Within rSCAN, HfNb2Si4Ti (R3m) (remark: doubtful: it includes the strain energy of another functional's geometry) is found to have a heat of formation of -0.40 eV per atom.

sodium indate (NaInO2) (R-3m) was studied in PBEsol, where its heat of formation equals -1.47 eV per atom.

Within PBE, Ni3In3Sb2 (Pmm2) is found to have a heat of formation of 0.06 eV per atom.

Within LDA, cubic lead(II) titanate is found to have a heat of formation of -2.64 eV per atom. Experiment gives PbTiO3 (distorted CaTiO3 type, P4mm) a formation enthalpy of -286.5 kcal/mol (298 K).

Within PBEsol, bridgmanite (magnesium metasilicate) (Pnma) is found to have a heat of formation of -2.79 eV per atom. Experimentally, it has a formation enthalpy of -1445.1 kJ/mol (perovskite (orthorhombic), 298 K).

S3Se5Sn4 (Cm) was studied in LDA (remark: doubtful: it includes the strain energy of another functional's geometry), where its heat of formation equals -0.41 eV per atom.

Within r2SCAN, CPbSiSn (P3m1) (remark: doubtful: it includes the strain energy of another functional's geometry) is found to have a heat of formation of 0.49 eV per atom.

Within PBEsol, Sr2Mn2O5 (P4/mmm) (started as Cmmm) (remark: not the ground state) is found to have a heat of formation of -2.33 eV per atom.

Within vdW-DF-cx, CuMnN2Rb (P-4m2) is found to have a heat of formation of -0.15 eV per atom.

rock-salt lanthanum mononitride (Fm-3m) was studied in LDA, where its heat of formation equals -1.57 eV per atom. Measurements on LaN (Fm-3m) find a formation enthalpy of -303.34 kJ/mol (rock-salt, 298 K).

Within PBEsol, Ga3Ti2 (P4/m) is found to have a heat of formation of -0.52 eV per atom.

HfS4V (P-3m1) was studied in r2SCAN+rVV10 (remark: doubtful: it includes the strain energy of another functional's geometry), where its heat of formation equals -1.42 eV per atom.

Within optB88-vdW, Re4S4SeTe3 (Pm) (remark: doubtful: it includes the strain energy of another functional's geometry) is found to have a heat of formation of -0.19 eV per atom.

HfZrSi2 (Pmm2) was studied in PET-OMat-S (machine-learned potential), where its heat of formation equals -0.55 eV per atom.

Within SevenNet-0+D3(BJ) (machine-learned potential), CsBaI3 (Pm-3m) is found to have a heat of formation of -1.93 eV per atom.

Within PBE, AlAs2Ga3Sb2 (P1) (P1-type order, 42% pairs of dissimilar atoms) is found to have a heat of formation of -0.24 eV per atom.

scandium monotelluride (ScTe) (P63/mmc) (initial space group P63/mmc) was studied in PET-OMAD-S (machine-learned potential), where its heat of formation equals -1.23 eV per atom.

Within LDA, Zr6TiN7 (R-3m) is found to have a heat of formation of -2.17 eV per atom.

Within LDA, In2AlGaSb3As (Amm2) is found to have a heat of formation of -0.16 eV per atom.

Within PBE, CSi5Sn2 (Cm) is found to have a heat of formation of 0.38 eV per atom.

InN4Sc3 (Pm-3m) was studied in PBE, where its heat of formation equals -1.32 eV per atom.

Within LDA, N2NbTa (P4/mmm) (remark: doubtful: it includes the strain energy of another functional's geometry) is found to have a heat of formation of -1.34 eV per atom.

Ag5CuIn2 (Pmm2) was studied in PET-MAD-S 1.6 (machine-learned potential), where its heat of formation equals -0.01 eV per atom.

Within PBEsol, TaV2C2Si (P3m1) is found to have a heat of formation of -0.58 eV per atom.

Co2Cu4Pt (R3m) was studied in PBE (remark: doubtful: it includes the strain energy of another functional's geometry), where its heat of formation equals 0.09 eV per atom.

Within LDA, GeNiSiTi (Pmn21) (remark: doubtful: it includes the strain energy of another functional's geometry) is found to have a heat of formation of -0.49 eV per atom.

LaYO3 (P3m1) was studied in r2SCAN (remark: doubtful: it includes the strain energy of another functional's geometry), where its heat of formation equals -3.73 eV per atom.

As2TiZr (P3m1) (P3m1-type order, 23% pairs of dissimilar atoms) was studied in PBEsol, where its heat of formation equals -1.09 eV per atom.

Ru3Sc5 (P63/mcm) was studied in optB88-vdW (remark: doubtful: it includes the strain energy of another functional's geometry), where its heat of formation equals -0.51 eV per atom.

Within SCAN, lead zirconate titanate 50/50 (Pb2ZrTiO6) (I4mm) (remark: doubtful: it includes the strain energy of another functional's geometry) is found to have a heat of formation of -2.66 eV per atom.

AuCs2F4 (I4/mmm) was studied in optB88-vdW (remark: doubtful: it includes the strain energy of another functional's geometry), where its heat of formation equals -2.26 eV per atom.

half-Heusler MgAuSn (F-43m) was studied in PET-OMAD-S (machine-learned potential), where its heat of formation equals -0.47 eV per atom.